Computed values

Formula  Case  Functional  d_min(Ir–Se), q = +1 [Å]  Ir off-site displacement, q = +1 [Å]  d_min(Ir–Se), q = 0 [Å]  Ir off-site displacement, q = 0 [Å]  d_min(Ir–Se), q = -1 [Å]  Ir off-site displacement, q = -1 [Å]
2H-MoSe2  substitutional iridium impurity at the molybdenum site  HSE06  2.43  0.31  2.44  0.31  2.39  0.63